Calculations on ScAuGa (P-6m2, hexagonal) with SCAN yield a density of states within about 0.2 eV of the Fermi level of 0.495 states/eV per atom and a mean Fermi velocity of 5.403 10⁵ m/s.
With rVV10, we obtain for FeTa2TeS5 (Cm, monoclinic) a magnetic moment of 0.23 μB/atom.